Calculated properties

compound & space group & system & method & remark & result \\
\hline
a-InGaZnO4 model prepared by cooling at 3 K/ps & - & O atom (neighbours Ga at 1.86 Å (which has 3 O), In at 2.12 Å (6 O), In at 2.16 Å (6 O), In at 2.37 Å (6 O); 2.91 Å from the defect) at an O vacancy (charge +1; the missing O was bonded to 1 In, 1 Ga and 2 Zn; nearest metals Ga at 1.9 Å, Zn at 2.0 Å, Zn at 2.3 Å, In at 2.5 Å and Zn at 3.0 Å) & r²SCAN & not checked against measurements; a learned potential made the glass; this form is never the stable one in HSE06 & one-third of the trace of the ¹⁷O hyperfine tensor -47.3 MHz; oxygen-17 principal hyperfine parameter A of smallest magnitude -36.7 MHz; principal value of A(¹⁷O) with the second-largest magnitude -36.9 MHz; ¹⁷O hyperfine coupling Azz (largest-magnitude principal value) -68.3 MHz \\
alpha-gallium mononitride & - & point defect V(N), charge 0, spin 1/2, about Cs symmetry, nucleus: Ga with 3 N at 1.95 to 2.00 Å, 3.16 Å from the atom with the most spin, mean of 2 alike & PBEsol on HSE06 geometries & the isotropic part lacks core polarization & Fermi contact term for ⁶⁹Ga 681 MHz; Ga-69 dipolar hyperfine constant A_dip (A∥ = A_iso + 2A_dip) 26.5 MHz \\
Al(CH3)3I on Mo(321) & - & - & rev-vdW-DF2 & some starts fell apart, so it may be short-lived & nearest surface Mo distance from adsorbate C 2.59 angstrom; nearest surface Mo distance from adsorbate I 2.85 angstrom; longest aluminum-carbon bond length in the adsorbate 2.02 angstrom; length of the Al–I bond in the adsorbed state 2.94 angstrom \\
gas-phase reaction WO2H2 → WO2H + H & - & - & PBE0-D3(BJ) & not checked against measurements & bond dissociation enthalpy (BDE) at 298 K 327.4 kJ mol⁻¹; reaction entropy change at 298 K, 1 bar 123 J/(mol K) \\
Si,Ti-codoped polar orthorhombic HfO2 (Pca2₁) with 3.12% Si and 3.12% Ti on the cation sites & - & relaxed lattice parameters and positions (zero stress), one Hf30SiTiO64 SQS, no configurational averaging & r²SCAN & not checked against measurements & average ion-clamped dielectric constant ε∞ 4.72 \\
h-BN & P63/mmc & B on N's site, at the measured lattice, charge -2 & r²SCAN & - & Bader charge on a single B atom at 0.0 Å from the defect centre 0.78 e; B Bader charge averaged over 3 atoms located 1.6 Å from the center of the defect 0.95 e; Bader charge on a single B atom at 1.9 Å from the defect centre 1.76 e; N Bader charge averaged over 6 atoms located 2.7 Å from the center of the defect -2.23 e; N Bader charge averaged over 3 atoms located 2.8 Å from the center of the defect -2.20 e; B Bader charge averaged over 2 atoms located 3.0 Å from the center of the defect 2.21 e \\
aqueous half-reaction [SnCl2(OH)4]²⁻ + 2 H⁺ + 2 e⁻ ⇌ [SnCl2(OH)2]²⁻ + 2 H2O & - & - & ωB97M-V/SMD//B3LYP-D4 with no outer waters & this method missed its lab check; the method's mean absolute error on like measurements is 0.49 V & E°_red (vs. SHE) 0.16 V \\
isolated neutral K–Mn atom pair & - & most stable electronic state found within the spin-unrestricted approach & scalar-relativistic r²SCAN & - & Nα − Nβ at R = 0.2 Å 0.00; Nα − Nβ at R = 0.25 Å 0.00; Nα − Nβ at R = 0.3 Å 0.00; Nα − Nβ at R = 0.35 Å 0.00; Nα − Nβ at R = 0.4 Å 0.00; Nα − Nβ at R = 0.45 Å 0.00 \\
gaseous PEt & - & name: ethylphosphorus & ωB97X-D3(BJ) & - & central atom–ligand distance d(P–C) 1.838 angstrom \\
the reaction Sc(acac)3* → Sc(CH3C(O)CHC(CH2)O)(acac)2* + H* on Al/Sc-terminated Al3Sc(111) & - & acac: acetylacetonate & optB88-vdW//rev-vdW-DF2 & the same calculation in rev-vdW-DF2 missed its lab check & intrinsic activation energy of the surface step, from the adsorbed reactant 0.70 eV; ETS − E(gas-phase reactant) -2.44 eV \\
theta-aluminum(III) oxide & - & point defect V(Al), charge +2, spin 3/2, on the Al site with 4 O at a mean 1.77 Å, about C1 symmetry, nucleus: O with 2 Al at 1.90 Å, with the most spin & r²SCAN on HSE06 geometries & a lower, rearranged state exists; the state is in doubt; the ground state is unsure & ¹⁷O quadrupole coupling constant -15.1 MHz; Voronoi spin population of the atom 0.883 electrons \\
diamond cubic elemental silicon & - & point defect Cl(Si), ground-state structure at each charge state q & r²SCAN & the spin is unsure & trace of the relaxation volume tensor for q = +1, EF at the VBM 10.6 Å^3; relaxation volume in charge state +1 with the Fermi level at the conduction band minimum 7.8 Å^3; lower bound over defect orientations of the formation energy change per unit tensile biaxial strain in the (001) plane, charge +1, Fermi level at VBM -104 meV/%; largest (most positive) strain derivative of the formation energy among defect orientations, (001) biaxial tension, charge state +1, Fermi level at the valence band maximum -36 meV/%; strain derivative of the defect formation energy for uniaxial stress along [110] (tensile strain positive), charge state +1, EF at the VBM, minimum over defect orientations -49 meV/%; maximum strain derivative of the defect formation energy over orientations, uniaxial tension along [110], charge state +1, Fermi level at the VBM 4 meV/% \\
wet-etch step in which HCl in water breaks the Nb-O bond of the Nb2O5 cluster model NbO(OH)2-ONbO(OH)2 & - & 3 additional explicit water molecules, 1 M preassociated etchant, incoming ligand binds to the metal first & LC-ωPBE-D3(BJ)/SMD//B3LYP-D4 & this method missed its lab check; the change with temperature is unreliable; the metal has fewer neighbors than in many solids, so may react far more easily than its film; the metal may hold too few waters; ωB97M-V's barriers on metals are below measured ones; forms with a further bridge, which can be much lower, were left out & per-bond log10 TST rate (rate in s⁻¹) for 1 M preassociated etchant at T = 80 °C 4.6 \\
the reaction AlH3Cl* → AlH2Cl* + H* on Cu(111) & - & - & RPBE//rev-vdW-DF2 & - & intrinsic activation energy of the surface step, from the adsorbed reactant 0.10 eV \\
CoOBr⁻ formation by electron attachment to gas-phase CoOBr2 with loss of a neutral bromine atom & - & - & ωB97M-V//ωB97X-D3(BJ) & not checked against measurements; unsure, as CCSD(T) disagrees & thermodynamic energy threshold E_thr at 0 K -1.96 eV \\
gaseous AlF3(OMe2) & - & name: (dimethyl ether)trifluoroaluminium & ωB97M-V without VV10//ωB97X-D3(BJ) & - & dipole moment 6.16 D \\
CCCC* → CCC* + C* step on the tetragonal MoSi2(112) surface with Si termination & - & - & harmonic transition-state theory on rev-vdW-DF2 & this method missed its lab check on barriers; the surface itself rearranges & log10 of the site-normalized backward rate constant in s⁻¹ at unit coverages, 300 °C 1.2 \\
metallic silver (Ag) & Fm-3m, #225 & suspended (111)-oriented film, 1.42 nm in thickness,, 6 ML thick & RPBE on rescaled r²SCAN geometries & not checked against measurements & energy per atom relative to the bulk crystal at 0 K 0.088 eV atom⁻¹; (E − E_bulk)/A at 0 K (A the nominal surface area) 0.55 J/m² \\
the aqueous cleavage of the Ge-Ge bond of GeH2F-GeH3 (a cluster model of germanium) by HF2⁻ & - & 3 further explicit waters, etchant at 1 mol/L, associative path & r²SCAN-D4/SMD//B3LYP-D4 & this method missed its lab check & Gibbs energy change ΔG for forming the prereaction complex from the separated reactants at 25 °C 27.6 kJ mol⁻¹; Gibbs free energy at 25 °C of adduct intermediate Int1 referenced to the infinitely separated reactants 24.2 kJ mol⁻¹; Gibbs energy of the second transition state relative to the separated reactants (Ge-F forms, Ge-Ge breaks and H transfer, 25 °C) 124.4 kJ/mol; ΔG(separated reactants → Int2) at 25 °C, with the bond cleaved and a new substituent on the central atom 107.8 kJ mol⁻¹; G(TS3, H transfer) − G(isolated reactants) at 25 °C 108.0 kJ mol⁻¹; ΔG of the product complex vs. separated reactants (25 °C) -1.0 kJ mol⁻¹ \\
third intermediate in the aqueous cleavage of the Si-O bond of SiF3-OB(OH)3⁻ (a cluster model of borosilicate glass) by OH⁻ & - & 3 further explicit waters, etchant at 1 mol/L, associative path; at this point: adduct & B3LYP-D4/C-PCM & continuum solvation is poor at so high a charge & Si–O(leaving group) distance 1.936 angstrom \\
w-Al0.67Sc0.33N(0001) capacitor (Al(111) electrodes, shorted, V = 0) & - & 8 cation planes thick, ordered alloy with zigzag chains of the rarer cation, fcc Al strained to fit the film, abrupt single-domain model, with 1/3 N added for each outermost cation at its top interface & RPBE on r²SCAN+rVV10 geometries & not checked against measurements; an electrode reconstructed & ΦBn(P↑) − ΦBn(P↓), averaged over both interfaces -0.12 eV; energy difference between polarization states (up minus down) 0.16 J/m² \\
*CH3C(O)CHC(C)O → *CH3C(O)CHCC + *O on CoSi2(111) (Si-terminated) & - & - & r²SCAN+rVV10//rev-vdW-DF2 & not checked against measurements; the surface itself rearranges & ΔE_rxn (species adsorbed separately) 0.30 eV \\
HfO2 (polar orthorhombic Pca2₁) doped with Yb on 12.5% of the cation sublattice and charge-balanced by vacancies on 3.12% of O sites & - & no applied stress, random alloy modelled by one Hf28Yb4O62 SQS, single-domain, axis convention: 1 the longest axis, 3 parallel to P on the fluorite-referenced branch & r²SCAN+rVV10 & not checked against measurements & piezoelectric coefficient d33 -1.1 pm/V; piezoelectric coefficient d31 2.4 pm/V; piezoelectric coefficient d32 -3.3 pm/V; piezoelectric coefficient d15 4.3 pm/V; piezoelectric coefficient d24 8.4 pm/V; film piezoelectric modulus d33,f under substrate clamping, along c -1.47 pm/V \\
substitutional Mo at one Te site next to a vacant Te site in the same Te plane of freestanding single-layer 2H-MoTe2 & - & - & rev-vdW-DF2 & such values missed their lab check & E(+2/+1) - E_VBM -0.43 eV; E_CBM - E(+2/+1) 1.54 eV; CTL (+2/+1) w.r.t. vacuum -5.51 eV; E(−1/−2) - E_VBM 1.43 eV; E_CBM - E(−1/−2) -0.32 eV; CTL (-1/-2) w.r.t. vacuum -3.65 eV \\